DFT results

r²SCAN predicts that CrCu5 [Cmmm] (remark: not the ground state) has a net moment of 0.68 μB per atom.

HSE gives MoIr₇ [Fm3̄m] a volume of 14.1 Å³ per atom.

HSE predicts that LuRhF₆ [R3̄] has a theoretical band gap of 4.54 eV.

r²SCAN gives Fe₈Co₂GaSn [I4/mmm] a density of states within about 0.4 eV of the Fermi level of 0.620 states/eV per atom, a spin polarisation near the Fermi level of -50.62 %, a highest zone-centre vibration of the computed cell of 291.8 cm⁻¹, a largest spin moment on one atom of 2.941 μB and an energy of mixing from Fe4CoGa and Fe4CoSn in the P4/mmm structure of 7.261 meV/atom.

r²SCAN gives B₃PN₂ [Cmcm] (remark: doubtful) a mean electronic relative permittivity of 6.351 and a long-wavelength refractive index (mean over directions) of 2.520.

PET-MAD-S 1.6 (machine-learned potential) predicts that SrThF₆ [Fm3̄m] has a volume of 25.0 Å³ per atom.

WC predicts that magnesium hafnate [R3̄] has a volume of 11.5 Å³ per atom.

HSE predicts that L21 TaCo₂Ga ((001) plane strained biaxially by -3.6%) has a theoretical band gap of 0.00 eV.

HSE06+D3(BJ) gives ZrPt₂S₃Se₃ [P3m1] (remark: doubtful: the gap is so narrow that the bands may be crossed or inverted) a theoretical smallest direct gap of 1.296 eV.

HSE06+D3(BJ) gives iodine(III) fluoride [Cmc2₁] a volume of 18.1 Å³ per atom.

PBE0-1/3 gives 10H-carborundum [P3m1] (under uniaxial strain of -1% in the [0001] direction) a theoretical band gap of 4.20 eV. In experiments on unstrained SiC (hexagonal, c = 1.5117 nm, P63mc), the band gap is 2.86 eV (300 K).

vdW-DF-cx predicts that 2H-WTe2 [P63/mmc] has a volume of 25.1 Å³ per atom.

HSE gives SrCaMgTeO₆ [Cm] a theoretical band gap of 4.91 eV.

PET-OMat-S (machine-learned potential) gives ordered Rb₀.₅Na₀.₅ZnAs [P3̄m1] a volume of 26.1 Å³ per atom.

GGA-PBEsol predicts that barium metatantalate [Pbam] (remark: doubtful) has a hole mass (harmonic mean over directions) of 1.795 m_e.

GGA-PBEsol predicts that ordered In₀.₅Al₀.₅Ag₃ [P4/mmm] has a lowest optical phonon at the zone centre (negative if imaginary) of 65.35 cm⁻¹, a resistivity from phonons at 300 K (in the basal plane) of 5.701 μΩ cm, a resistivity from phonons at 300 K (along c) of 5.958 μΩ cm, an electron-phonon coupling constant λ of 0.326 and an electrons' mean free path at 300 K of 16.67 nm.

PET-MAD-S 1.6 (machine-learned potential) predicts that SnGe₅S₂Te₄ [Cm] (under uniaxial strain of +1% in the [100] direction) (remark: without LO-TO splitting) has a top optical phonon of 224 cm⁻¹.

HSE gives MoVTe4 [P-6m2] (-3% uniaxial strain along [1-100]) a largest spin moment on one atom of 1.431 μB.

LDA predicts that tetragonal perovskite lead(II) titanate ((110) plane strained biaxially by -1%) (remark: doubtful: it relaxed to a cell whose proportions differ from the given one's by over 8%) has an energy relative to the unstrained cell of 1.896 meV/atom and a mean in-plane stress, positive in tension of -2.419 GPa.

GGA-PBEsol gives TlPbGaF6 [P3] a lowest optical phonon at the zone centre (negative if imaginary) of 54.09 cm⁻¹, a mean electronic relative permittivity of 2.952, a long-wavelength refractive index (mean over directions) of 1.718 and a birefringence (extraordinary less ordinary index) of -0.075.

TASK gives In₂SbAlAs₄ [R3m] a density of states within about 0.2 eV of the Fermi level of 0.099 states/eV per atom.

r²SCAN gives TiPtGe [P6₃/mmc] a Drude plasma energy (mean over directions) of 4.967 eV, a Drude plasma energy (in the basal plane) of 3.431 eV, a Drude plasma energy (along c) of 7.104 eV, a resistivity times mean free path, ρλ (mean over directions) of 9.008 10⁻¹⁶ Ω m², a resistivity times mean free path, ρλ (in the basal plane) of 24.34 10⁻¹⁶ Ω m² and a resistivity times mean free path, ρλ (along c) of 3.986 10⁻¹⁶ Ω m².

GGA-PBEsol predicts that ordered Mg₀.₈Zn₀.₂S₀.₆Se₀.₄ [R3m] ((0001) plane strained biaxially by +0.5%) has a volume of 23.4 Å³ per atom.

LDA predicts that Hf₃TiCN₃ [P4mm] has a density of states within about 0.2 eV of the Fermi level of 0.322 states/eV per atom.